Compound & Space group & Method & Theoretical density [g/cm³] & Decomposition energy (negative if stable) [meV atom⁻¹] & Cohesive energy per atom [eV/atom] \\
\hline
PtWCl₆ & No. 47 & r2SCAN+rVV10 & 4.56 & 179 & 3.60 \\